SiO$_{2}$(101) (α-cristobalite, 4.9 single silanols/nm²), band of the umbrella of CH3 bonded to Si (2 modes per cell) at the reacting site after the step O-H* + SiMe3(OEt) → O-SiMe2(OEt)* + CH4, computational cell 1.6 nm² in area / DFT-PBEsol (remark: not checked against measurements; the product may have lower forms; rough, from few k-points) / IR band intensity per simulation cell (sum over both field directions parallel to the surface) 69 km/mol